Crystal	Space group	System	Functional	n-type Seebeck coefficient S (n = 10¹⁸ cm⁻³, T = 300 K, AMSET) [μV K⁻¹]	Peak n-type thermoelectric power factor S²σ at 300 K from AMSET [μW/(cm K²)]	Maximum n-type power factor along the best axis at 300 K (AMSET) [μW/(cm K²)]	n-type power factor anisotropy at 300 K (AMSET, best-axis peak over worst-axis value at the same doping)	Peak dimensionless figure of merit for electron carriers at 300 K with an assumed phonon thermal conductivity κ_ph
α-ZrNI	Pmmn	temperature: 300, bands: hse06, carriers: electrons, doping: 18	AMSET without the carriers' screening of phonons (r²SCAN's bands fitted to HSE06's, without spin-orbit coupling)	-429	4.5	7.2	1000	0.13